Simulation summary

With GGA-PBEsol, we obtain for Cr7S8 [C2/m, no. 12] (remark: not the ground state) a density of states within about 0.4 eV of the Fermi energy of 0.746 states/eV per atom, a near-EF spin polarization of -0.16 % and a maximum site-projected spin moment of 2.459 μ_B.
With r²SCAN, we obtain for In2Si2O7 [P21/m] (+0.75% uniaxial strain along [100]) a me* of 0.34 mₑ.
With HSE, we obtain for La6FeCoC8 [P-1, no. 2] a density of states within about 0.4 eV of the Fermi energy of 0.267 states/eV per atom.
Calculations on Sc6Sn2O [P-3m1, no. 164] with r2SCAN+rVV10 (remark: doubtful: it includes the strain energy of another functional's geometry) yield a formation enthalpy of -1.19 eV per atom.
With PET-OMAD-S (machine-learned potential), we obtain for Hf3Pt4 [I4/mmm, no. 139] a C44 of 73.42 GPa, a VRH Poisson's ratio of 0.323, a polycrystalline P-wave velocity of 3.739 km s⁻¹, a vt (polycrystal) of 1.912 km s⁻¹ and a Debye temperature from elastic constants of 245.2 K.
Calculations on BaSrZr2O6 [Imm2, no. 44] (+2% uniaxial strain along [100], other dimensions held) with rSCAN yield an elastic strain energy of 4.587 meV per atom and a σ (uniaxial, tension positive) of 5.436 GPa.
With MACE-MPA-0 (machine-learned potential), we obtain for TiRhCoCu [Pmmm, no. 47] a mean atomic volume of 12.9 Å3/atom.
Calculations on CCl3F3Si [C2/m] (at 3 GPa) with HSE06+D3 yield a computed bandgap energy of 7.73 eV.
Calculations on VI5 [P-1] (at 6 GPa) with r2SCAN+D3(BJ) yield a magnetic moment per atom of 0.09 Bohr magnetons per atom.
With HSE, we obtain for SrPtH4 [Immm, no. 71] (+2.25% shear strain between [001] and [100]) an avg. NN distance rNN of 1.811 Å, a shortest Sr–neighbor distance in the first coordination shell of 2.683 Å and a longest Sr–X distance (X = first-shell neighbor) of 2.763 Å.
With PET-OMat-S (machine-learned potential), we obtain for Na3Ca3Sb2Bi [P-62m] (on the lattice of Na3Sr3Sb2Bi) a Voigt–Reuss–Hill shear modulus of 15.44 GPa, a Hill-averaged Young's modulus of 36.35 GPa, a C11 of 37.74 GPa, a C12 of 9.23 GPa, a C13 of 7.03 GPa and a C33 of 47.24 GPa.
With PET-OMat-S (machine-learned potential), we obtain for Au7AgCoSn3 [Imm2, no. 44] a Voigt–Reuss–Hill shear modulus of 6.65 GPa, a Hill-averaged Young's modulus of 19.50 GPa, a VRH Poisson's ratio of 0.466, a polycrystalline P-wave velocity of 2.713 km s⁻¹, a vt (polycrystal) of 0.689 km s⁻¹ and a Debye temperature from elastic constants of 88.12 K.
With AM05, we obtain for La4CoBiSb [Amm2] (+3% uniaxial strain along [100]) a density of states within about 0.2 eV of the Fermi energy of 0.784 states/eV per atom.
Calculations on ordered Mg0.25Hg0.75S [R3m, no. 160] with mBJ yield a computed bandgap energy of 1.09 eV.
With GGA-PBEsol, we obtain for Al3PAsSb [P3m1, no. 156] a lowest zone-centre optic mode frequency (negative when imaginary) of 51.53 cm⁻¹.
With r²SCAN, we obtain for K2S5 [C2/m, no. 12] a first-shell ⟨d⟩ at the S site of 2.548 Å.
With r²SCAN, we obtain for LaIrGa5 [P4/mmm, no. 123] a formation enthalpy of -0.60 eV per atom.
With vdW-DF2, we obtain for In5BN5P [Cm, no. 8] a computed bandgap energy of 0.00 eV.
Calculations on sudovikovite (PtSe2) (+1.8% shear strain between [1-100] and [11-20]) with r2SCAN+rVV10 yield a density of states within about 0.2 eV of the Fermi energy of 0.131 states/eV per atom, an elastic strain energy of 1.309 meV per atom and a shear stress component of 1.089 GPa.
Calculations on AgGaS2 [R-3m, no. 166] (+1.5% shear strain between [11-20] and [1-100]) with GGA-PBEsol (remark: doubtful) yield a hole eff. mass (directional harmonic avg.) of 0.557 mₑ.
With r²SCAN, we obtain for Ba2SrI6 [P-62m, no. 189] (-1.6% uniaxial strain along [11-20]) a computed minimum vertical band gap of 3.332 eV.
Calculations on Pu2O3 [P-3m1, no. 164] (+3.6% uniaxial strain along [11-20]) with SOGGA11 yield a magnetic moment per atom of 2.00 Bohr magnetons per atom.
Calculations on C4H12As10S8 [P-1, no. 2] (at 2 GPa) with r2SCAN+D3(BJ) yield a unit cell dimension a of 6.565 Å, a lattice constant b of 8.754 Å, a c of 9.970 Å, a density ρ of 3.296 g/cm³, an avg. NN distance rNN of 1.687 Å and a first-shell ⟨d⟩ at the As site of 1.998 Å.
With r2SCAN+rVV10, we obtain for AgCo7 [P-6m2] a density of states within about 0.2 eV of the Fermi energy of 0.800 states/eV per atom, a near-EF spin polarization of -68.88 % and a maximum site-projected spin moment of 1.937 μ_B.